diffusion of the W self-interstitial along the (112)[1-10] symmetric tilt grain boundary in C11b WSi2 by PBEsol (remark: not checked against measurements) => defect segregation energy, E_seg, from the WSi2 bulk to the boundary (negative for attraction) -6.65 eV
isolated W atom on free-standing Stone-Wales-defected graphene, where it lands, in a periodic sheet of 72 atoms by r2SCAN+rVV10 => electron work function at the surface on the atom's side 4.17 eV
an isolated pair of neutral Kr and Bi atoms, lowest electronic state found, relative to the separate atoms by scalar-relativistic MP2 (remark: not checked against measurements) => pair interaction energy at an interatomic distance of 1 Å 281.6 eV
gas-phase reaction Ti(tBu)Cl3 → TiCl3 + tBu by PBE0-D3(BJ) => bond-breaking enthalpy at 298 K 179.3 kJ mol⁻¹, entropy change of the reaction at 298 K and 1 bar 191 J/(mol K)